compound & system & method & remark & result \\
\hline
zirconium impurity at the CSL Σ7 (21-30)[0001] symmetric tilt boundary in close-packed hexagonal ruthenium & most open Ru substitutional site, solute coverage 1/0.61 nm⁻² & r2SCAN meta-GGA & this method missed its lab check & segregation energy ΔE_seg from a bulk Ru substitutional site (negative if bound) -2.17 eV \\
interfacial Al in the Ru(0001)/Ti-TiN(111) coincidence interface (Ti-terminated TiN) & solute on the most compressed Ru site, one per 1.01 nm², 16:13 cell match, 13.9° rotation, TiN strain 0.3% and 0.3% & r2SCAN meta-GGA & not checked against measurements; an idealized interface, with no sites tried inside the TiN & segregation energy ΔE_seg from a bulk Ru substitutional site (negative if bound) -0.18 eV \\
Al at the coincidence interface of Ru(0001) with Ta-terminated WC-type TaN(0001) & substituting on the most open Ru site, one solute atom per 1.01 nm², matched at 16:13 surface cells, rotated by 13.9°, TaN strained by 2.2% and 2.2% & r2SCAN meta-GGA & not checked against measurements; an idealized interface, with no sites tried inside the TaN & segregation energy ΔE_seg from a bulk Ru substitutional site (negative if bound) -0.25 eV \\
Ru(0001)/β-Si3N4(0001) CSL heterointerface containing Cu & Γ = 1/1.58 atoms/nm², 25:3 interface supercell, twisted by 30°, Si3N4 lattice strained 2.6% and 2.6% & RPBE & not checked against measurements; an idealized interface, with no sites tried inside the Si3N4 & solute segregation energy to the lowest-energy site from a substitutional site in bulk Ru (negative if bound) -0.94 eV \\